Simulation summary

r²SCAN+rVV10 gives Sc₅Si₃(101̄0) [P6₃/mcm] on W(100) [Im3̄m], coincidence cell 3 a separation work of 4.57 J m-2, a shortest nearest-neighbour distance across the interface of 2.53 Å and a junction contact potential of -1.04 eV.

r²SCAN+rVV10 predicts that LaSn₃(111) [Pm3̄m] on La₂O₃(0001) [P3̄m1] (remark: this method failed a lab check: work of separation) has a separation work of 0.968 J m-2.

r²SCAN+rVV10 gives P-1 HfZrO4(110) [baddeleyite (110)] on Fm-3m SrSe(100) a separation work of 0.748 J m-2, a shortest nearest-neighbour distance across the interface of 2.52 Å and an interface dipole potential of -0.263 eV.

r²SCAN+rVV10 predicts that Pm-3n V3Si(100) on Fm-3m TaN(100) has a separation work of 3.31 J m-2, a shortest nearest-neighbour distance across the interface of 1.97 Å and a junction contact potential of 0.610 eV.

r²SCAN+rVV10 gives MnSb(101̄0) [P6₃/mmc] on Nb₃Se₄(101̄0) [P6₃/m] a separation work of 1.00 J m-2, a shortest nearest-neighbour distance across the interface of 2.74 Å and a junction contact potential of 1.08 eV.

r²SCAN+rVV10 predicts that HoRh(110) [Pm3̄m] on PbSe(100) [Fm3̄m] (remark: this method failed a lab check: work of separation) has a separation work of 1.60 J m-2.

r²SCAN+rVV10 predicts that SnTe(110) [Fm3̄m] on Cs₂HgO₂(001) [I4/mmm], coincidence cell 2 has a separation work of 0.391 J m-2, a shortest nearest-neighbour distance across the interface of 2.13 Å and an interface dipole potential of 3.26 eV.

r²SCAN+rVV10 predicts that Ag(001) on ZrO2-ended BaZrO3(001) (cubic perovskite structure) (remark: this method failed a lab check: a work of adhesion's change between two substrates) has an ideal work of separation (W_sep) of 0.880 J m-2, an effective work of adhesion min(W_sep, 2γ_metal) of 0.883 J m-2 and a contact angle (CA) of 109 degrees.

r²SCAN+rVV10 predicts that Fm-3m Al(110) on P63/mcm Mn5Ge3(10-10) has a separation work of 2.28 J m-2, a shortest nearest-neighbour distance across the interface of 2.55 Å and a junction contact potential of -0.512 eV.

r²SCAN+rVV10 gives TiRu(110) [Pm3̄m] on Al₂O₃(100) [C2/m] (remark: this method failed a lab check: work of separation) a separation work of 0.954 J m-2.

r²SCAN+rVV10 predicts that La₂O₃(011̄1) [P3̄m1] on AlGaN₂(100) [Pmc2₁] [wurtzite (11-20)] has a separation work of 2.16 J m-2, a shortest nearest-neighbour distance across the interface of 1.82 Å and an interface dipole potential of -1.78 eV.

r²SCAN+rVV10 gives Er(101̄1) [P6₃/mmc] on WC(101̄1) [P6̄m2], coincidence cell 4 a separation work of 3.47 J m-2, a shortest nearest-neighbour distance across the interface of 2.46 Å and a junction contact potential of -0.848 eV.